{"formula": "bilayer of GaSe-type Ga2SSe (Se-Ga-Ga-S from the bottom) on H-MoTe2 in AbA CbbC stacking", "case": "stacking order: bottom → top, anions: uppercase, in-plane lattices: strained to match", "xc": "rev-vdW-DF2", "remark": "not checked against measurements", "valence band maximum relative to the vacuum above [eV]": -5.392, "conduction band minimum relative to the vacuum above [eV]": -4.432}
{"formula": "amorphous InGaZnO4 with a low mass density of 5.24 g cm⁻³", "case": "In atom (neighbours O at 2.04, 2.17, 2.20 and 2.42 Å; H at 1.79 Å; nearest metal Zn at 3.03 Å; 1.79 Å from the defect) at interstitial H (charge -1; as H on metal; nearest metals In at 1.8 Å, In at 2.8 Å, Ga at 3.0 Å, Zn at 3.2 Å and In at 3.3 Å)", "xc": "HSE06 on r2SCAN geometries", "remark": "such values missed their lab check, which had only other elements; a learned potential made the glass; usually not the lowest form at this charge; includes a lasting rearrangement of the glass", "quadrupole coupling C_Q of ¹¹⁵In [MHz]": -465, "field-gradient asymmetry η": 0.25}
{"formula": "bulk Ru", "sg": "P63/mmc", "case": "etch reaction Ru(s) + 2 HCOOH(g) → Ru(HCOO)2(g) + H2(g)", "xc": "r2SCAN+rVV10", "overall reaction energy per atom removed [eV]": 3.38}
{"formula": "Cl-covered Si(001)-2×1", "case": "reaction SiH4(g) + Cl* → H* + SiH3Cl(g) (exchange with a surface group; the two bonds swap partners) at a surface Ge atom next to Ge, 2.36 nm² cell", "xc": "r2SCAN+rVV10", "remark": "other bonds change too", "zero-point correction to the reaction energy (from the separated reactants to the separated products) [eV]": 0.03}
{"formula": "the reaction TaNF3* → TaNF2* + F* on N-terminated ε-TaN(10-11)", "xc": "harmonic transition-state theory on RPBE//rev-vdW-DF2", "log10 of the forward rate constant in s⁻¹ (200 °C)": 10.5, "log10 of the forward rate constant in s⁻¹ (300 °C)": 10.9, "log10 of the forward rate constant in s⁻¹ (400 °C)": 11.2, "log10 of the backward rate constant in s⁻¹ (300 °C, per site at unit coverages)": 4.7}
{"formula": "α-cristobalite SiO2(101) with 4.9 single silanols per nm²", "case": "reaction O-Hf(OMe)3* + H2S → O-Hf(OMe)2(SH)* + MeOH (co-reactant's ligand exchange; following O-H* + Hf(OMe)4 → O-Hf(OMe)3* + MeOH; the grafted Hf is bonded to one O and one OH of the surface), 1.63 nm² cell", "xc": "transition-state theory on ωB97M-V//r2SCAN+rVV10", "remark": "r2SCAN+rVV10 missed its lab check on barriers; the products lie above the transition state", "log10 of the rate of crossing the barrier in s⁻¹ (from the gas at 1 Torr, per free site, 100 °C)": 2.8, "log10 of the rate of crossing the barrier in s⁻¹ (from the gas at 1 Torr, per free site, 200 °C)": 2.6, "log10 of the rate of crossing the barrier in s⁻¹ (from the gas at 1 Torr, per free site, 300 °C)": 2.5, "log10 of the rate of crossing the barrier in s⁻¹ (from the gas at 1 Torr, per free site, 400 °C)": 2.4, "log10 of the rate constant of crossing the barrier in s⁻¹ (from the adsorbed state, 100 °C)": 7.5, "log10 of the rate constant of crossing the barrier in s⁻¹ (from the adsorbed state, 200 °C)": 8.3}
{"formula": "gas-phase reaction ZnCl(NEtMe) → ZnCl(NHMe) + C2H4", "xc": "transition-state theory on ωB97M(2)//PBE0-D3(BJ)", "remark": "not checked against measurements", "log10 of the high-pressure rate constant in s⁻¹ (200 °C)": -17.5, "log10 of the high-pressure rate constant in s⁻¹ (300 °C)": -12.2, "log10 of the high-pressure rate constant in s⁻¹ (400 °C)": -8.3}
{"formula": "CH2N/Mo(111)", "xc": "rev-vdW-DF2", "shortest bond from adsorbate C to surface Mo [Å]": 2.24, "shortest bond from adsorbate N to surface Mo [Å]": 2.07, "C-H bond length within the adsorbate [Å]": 1.10, "C-N bond length within the adsorbate [Å]": 1.40}
{"formula": "HCOOH* → HCOO* + H* on Ir(111) precovered with 11.6 F/nm²", "case": "supercell area of 1.03 nm²", "xc": "harmonic transition-state theory on optB88-vdW//rev-vdW-DF2", "remark": "the same calculation in rev-vdW-DF2 missed its lab check on clean surfaces' barriers; the barrier may be too high, as the path starts above the reactants' lowest state", "log10 of the forward rate constant in s⁻¹ (200 °C)": 3.1, "log10 of the forward rate constant in s⁻¹ (300 °C)": 4.8, "log10 of the forward rate constant in s⁻¹ (400 °C)": 6.0, "log10 of the backward rate constant in s⁻¹ (300 °C, per site at unit coverages)": 4.2}
{"formula": "amorphous Ga-Zn-O with Ga:Zn = 5:1", "case": "O atom (bonded to 3 Ga at 1.86 to 1.93 Å) (the 3rd highest in coupling of 3 such), pristine, quenched model 1", "xc": "HSE06 on r2SCAN geometries", "remark": "such values missed their lab check; a learned potential made the glass", "quadrupole coupling C_Q of ¹⁷O [MHz]": 5.03}
{"formula": "beta-trisilicon tetranitride", "case": "As_{N} defect, N site surrounded by 3 Si atoms averaging 1.74 Å away, m_tot(q = 0) = 0 μB, m_tot(q = -1) = 1 μB", "xc": "r2SCAN meta-GGA", "remark": "one charge is never the lowest (negative U); such energies were too low in their lab check", "vertical photoionization energy (electron release from charge -1) [eV]": 2.30, "vertical emission energy if radiative (hole capture at charge -1) [eV]": 2.69}
{"formula": "loss of H⁻ from GeH3(NH2) on gas-phase electron attachment to leave neutral GeH2(NH2)", "xc": "PBE0-D3(BJ)//ωB97X-D3(BJ)", "remark": "not checked against measurements", "thermochemical threshold energy at 0 K [eV]": 2.70}